First-principles data

Sr$_2$PtAu in Amm2 | r2SCAN meta-GGA | V/N: 27.8 Å³/atom
C$_{19}$H$_{14}$N$_2$O$_4$ in P$\bar{1}$ | r2SCAN+rVV10 | V/N: 8.9 Å³/atom
MgP2 in Cmce | r2SCAN meta-GGA | V/N: 18.8 Å³/atom
EuReH$_9$ in Cmcm | r2SCAN meta-GGA | V/N: 8.8 Å³/atom
Ta$_5$Cr$_4$Ru in P4/mmm | r2SCAN meta-GGA | V/N: 15.0 Å³/atom
Zr$_3$IrPd$_2$ in Cmmm | r2SCAN meta-GGA | V/N: 18.4 Å³/atom
KHgRhF$_6$ in Imma | r2SCAN meta-GGA | V/N: 16.7 Å³/atom
MnPd$_3$O$_8$ in R$\bar{3}$m | r2SCAN meta-GGA | V/N: 12.5 Å³/atom